First-principles data

Q: What does r2SCAN+rVV10//rev-vdW-DF2 give for the conversion of surface-bound Al(CH3)2 and RuCl4 into surface-bound Al(CH3)2Cl and RuCl3 on Ru(0001) (remark: this method puts whole depositions too far uphill)?
A: The reaction energy (each species adsorbed separately) is 0.41 eV.

Task: estimate the PBE0-D3(BJ) on r2SCAN+rVV10 geometries result for the reaction Si-O + H2 → Si-H + H-O of one molecule with one Si-O bond in vitreous SiO2 (mean of representative bonds, n = 3) (remark: the same calculation in r2SCAN+rVV10 missed its lab check on reaction energies; a learned potential made the glass).
Answer: reaction energy (from the free gas and the empty glass, negative if favourable) 1.41 eV

Task: estimate the optB88-vdW//rev-vdW-DF2 result for Ta(NH3)Cl4* dissociation to Ta(NH2)Cl4* + H* over ε-TaN(10-11) with N termination (remark: this method puts whole depositions too far uphill; a bond is so stretched that an adsorbate may be little more than its pieces).
Answer: reaction energy (each species adsorbed separately) -1.00 eV

Task: estimate the rev-vdW-DF2 result for conversion of surface-bound cyclo[CCCH2CH2CCHCH2CH] to cyclo[CCCH2CH2CCCH2CH] by O adatoms, with OH* as co-product, on Rh(211) (remark: not checked against measurements).
Answer: reaction energy (each species adsorbed separately) -0.78 eV

Q: What does optB88-vdW//rev-vdW-DF2 give for (CH3)3CNH2* dissociation to (CH3)3CNH* + H* at the (111) surface of molybdenum (remark: not checked against measurements)?
A: The reaction energy (each species adsorbed separately) is -0.75 eV.

Task: estimate the optB88-vdW//rev-vdW-DF2 result for Al(CH3)Cl2(ads) → AlCl2(ads) + CH3(ads) on Ni(111) (remark: this method puts whole depositions too far uphill; a bond is so stretched that an adsorbate may be little more than its pieces).
Answer: reaction energy (each species adsorbed separately) -0.03 eV

Task: estimate the rev-vdW-DF2 result for the reaction COOH* → CO2* + H* on Si-terminated TaSi2(10-12) (remark: not checked against measurements; the surface itself rearranges).
Answer: reaction energy (each species adsorbed separately) -0.15 eV

Task: estimate the RPBE//rev-vdW-DF2 result for MoO2(NH)* dissociation to MoO2N* and H* on the Mo/N termination of β-Mo2N(001) (remark: this method puts whole depositions too far uphill).
Answer: reaction energy (each species adsorbed separately) 0.15 eV

Q: What does optB88-vdW//rev-vdW-DF2 give for the reaction TaCp(CO)* → Ta(Cp)* + CO* on Al-terminated Al3Ta(110) (remark: this method puts whole depositions too far uphill)?
A: The reaction energy (each species adsorbed separately) is 1.17 eV.

Task: estimate the r2SCAN+rVV10//rev-vdW-DF2 result for CH3N(CH)NH2(ads) → CH3NCH(ads) + NH2(ads) on Co(0001) (remark: not checked against measurements).
Answer: reaction energy (each species adsorbed separately) -1.66 eV

Task: estimate the optB88-vdW//r2SCAN+rVV10 result for the reaction O-H* + Mo(NtBu)2(NMe2)2 → O-Mo(NtBu)2(NMe2)* + HNMe2 (Mo(NtBu)2(NMe2)2 = bis(tert-butylimido)bis(dimethylamido)molybdenum) on amorphous TiO2 with 4.1 OH per nm² (1.46 nm² cell) (remark: not checked against measurements; one patch of a glass that a learned potential made).
Answer: reaction energy (from the separated reactants to the adsorbed products) -2.63 eV, reaction energy (from the separated reactants to the separated products) -0.97 eV and desorption energy of the gaseous product 1.66 eV

Q: What does optB88-vdW//rev-vdW-DF2 give for NCHO* dissociation to NCO* + H* at the (111) surface of copper (remark: not checked against measurements)?
A: The reaction energy (each species adsorbed separately) is -0.42 eV.

Task: estimate the r2SCAN+rVV10//rev-vdW-DF2 result for WHCl4* dissociation to WCl4* + H* at the (110) surface of tungsten (remark: this method puts whole depositions too far uphill).
Answer: reaction energy (each species adsorbed separately) -0.43 eV

Task: estimate the r2SCAN+rVV10 result for the reaction [CH3O]* + Mo(PhEt)2 → [CH3O]Mo(PhEt)* + PhEt (Mo(PhEt)2 = bis(ethylbenzene)molybdenum) at a full inhibitor layer of trimethoxy(propyl)silane (bound by Si(nPr)(OMe)3 → SiC5H13O2* + CH3O*; 1.7 per nm²) on clean (100) surface of TiN (1.78 nm² supercell) (remark: not checked against measurements).
Answer: reaction energy (from the separated reactants to the adsorbed products) 1.24 eV and reaction energy (from the separated reactants to the separated products) 0.32 eV

Q: What does RPBE//rev-vdW-DF2 give for the reaction Ir(CH2CHCH2)* → Ir(CH2CHCH)* + H* on Ir(211) (remark: this method puts whole depositions too far uphill)?
A: The reaction energy (each species adsorbed separately) is -0.16 eV.

Task: estimate the rev-vdW-DF2 result for the decomposition of surface-bound SiClN(CH3)2 to surface-bound N(CH3)2 and SiCl on silicon-terminated CoSi2(111) (remark: not checked against measurements).
Answer: reaction energy (each species adsorbed separately) 0.09 eV